First-principles data

| Crystal | Space group | System | Theory | Result |
|---|---|---|---|---|
| HfSnO$_4$ | Pmn2$_1$, no. 31 | at 20 GPa | SCAN | mean atomic volume 11.2 A^3/atom |
| indium arsenate | Cmcm, no. 63 | - | LDA | reciprocal of the direction-averaged inverse hole effective mass 1.610 m0 |